{"formula": "hydroxylated α-Al2O3(0001), with 15.3 bridging OH per nm²", "case": "recoil ejection of Al from the surface, kick along the outward normal to the Al atom, which has 6 Al-O bonds to the surface and lies 1.76 Å below the highest atom, 1.37 nm² cell at 0 K, one trajectory after a recoil of 8.111 eV, the departing fragment being the kicked atoms with any ligands that hung on them, less any that have broken away", "xc": "r2SCAN molecular dynamics", "remark": "may be off, as the trajectory didn't conserve energy well", "restoring force on the departing fragment at 7.47 fs [eV/Å]": 7.46, "restoring force on the departing fragment at 17.02 fs [eV/Å]": 3.72, "restoring force on the departing fragment at 30.7 fs [eV/Å]": 2.67, "restoring force on the departing fragment at 54.94 fs [eV/Å]": 0.02, "restoring force on the departing fragment at 96.93 fs [eV/Å]": -0.40, "restoring force on the departing fragment at 127.67 fs [eV/Å]": -2.17}
{"formula": "m-HfO₂(1̄11) surface, modified from bare by replacing O with 2 F (5.3 nm⁻²)", "case": "recoil ejection of HfF4 from the surface, outward-normal kick to the whole HfF₄ group incl. shared ligands, 3 Hf-O, 1 Hf-F and 4 F-Hf bonds to the surface, Hf 1.86 Å below the highest atom, 1.31 nm² cell, 0 K, one trajectory, 15.76 eV recoil, departing fragment = kicked atoms plus ligands that stayed on them, minus any that broke away", "xc": "r2SCAN molecular dynamics", "remark": "may be off, as the trajectory didn't conserve energy well", "restoring force on the departing fragment at 153.32 fs [eV/Å]": 1.61, "restoring force on the departing fragment at 189.13 fs [eV/Å]": 0.99, "restoring force on the departing fragment at 228.13 fs [eV/Å]": 0.83, "restoring force on the departing fragment at 272.27 fs [eV/Å]": 0.30}
{"formula": "clean Al(110) + 6.7 Cl/nm²", "case": "recoil ejection of Al from the surface, kick along the outward normal to the Al atom, which has 7 Al-Al and 2 Al-Cl bonds to the surface and lies 2.08 Å below the highest atom, 0.90 nm² cell at 0 K, one trajectory after a recoil of 8.192 eV, the departing fragment being the kicked atoms with any ligands that hung on them, less any that have broken away", "xc": "r2SCAN molecular dynamics", "restoring force on the departing fragment at 7.15 fs [eV/Å]": 3.88, "restoring force on the departing fragment at 15.41 fs [eV/Å]": 7.84, "restoring force on the departing fragment at 28.81 fs [eV/Å]": 3.48, "restoring force on the departing fragment at 56.86 fs [eV/Å]": -0.01, "restoring force on the departing fragment at 92.4 fs [eV/Å]": -0.38, "restoring force on the departing fragment at 119.67 fs [eV/Å]": -0.30}